First-principles data

Q: What does PET-OMat-S (machine-learned potential) give for SrMnZnP in P4/nmm?
A: The shear modulus (Hill average) is 20.55 GPa, the Young's modulus (Hill average) is 54.32 GPa, the elastic constant C11 is 101.0 GPa, the elastic constant C12 is 44.66 GPa, the elastic constant C13 is 25.76 GPa and the elastic constant C33 is 74.05 GPa.

Q: What does LDA give for MgPd₂Ag in Fm3̄m (remark: doubtful)?
A: The mean Fermi velocity is 9.212 10⁵ m/s.

Q: What does MS0 give for Sn₃NbN in Pm3̄m?
A: The formation energy is 0.66 eV/atom.

Q: What does PBEsol give for IrMoO₅ in Amm2 (at 4 GPa)?
A: The density of states within about 0.2 eV of the Fermi level is 0.256 states/eV per atom.